Simulation summary

GaAlPSb [R3m], (11-20) surface, 4.1 Å film by PBEsol -> ionization potential 4.90 eV